{"compound": "Sb₂S₃", "space_group": "No. 12", "system": "isolated sheet, number of layers: 1", "method": "PBEsol+D3(BJ)", "EA [eV]": 4.71}
{"compound": "ordered Mg₀.₇₅Zn₀.₂₅O", "space_group": "No. 123", "method": "DFT-PBE", "unit-cell parameter a [Å]": 3.022, "lattice parameter c [Å]": 8.538, "D_calc [g/cm³]": 4.308, "mean NN distance [Å]": 2.124, "min. internuclear distance [Å]": 2.107}
{"compound": "InGa₃As₂Sb₂", "space_group": "No. 8", "method": "DFT-PBEsol", "V/N [Å³/atom]": 26.9}
{"compound": "PdNiSi₂", "space_group": "No. 4", "system": "(100)-oriented surface, slab thickness = 9.0 Å", "method": "DFT (LDA)", "WF [eV]": 5.05}
{"compound": "PtAu", "space_group": "No. 166", "system": "(101̄0)-oriented surface, slab thickness = 5.7 Å", "method": "PET-OMat-S (machine-learned potential)", "surface energy γ [J/m²]": 1.26}
{"compound": "Ag₃In", "space_group": "No. 164", "system": "(101̄0)-oriented surface, slab thickness = 10.4 Å", "method": "rev-vdW-DF2", "calculated bandgap energy [eV]": 0.00}
{"compound": "NiO", "space_group": "R-3m", "method": "DFT-PBE", "maximum local spin moment [μB]": 1.404, "lab value": "ordered moment 2 μB (rhombohedral, for Ni, neutron diffraction)"}
{"compound": "TaWO₄", "system": "(100)-oriented film, ~10 Å thick ({110} of the parent tetragonal lattice), outermost O replaced by S", "method": "DFT-PBEsol", "electronic density of states near the Fermi level (within about 0.2 eV) [states/eV per atom]": 0.463}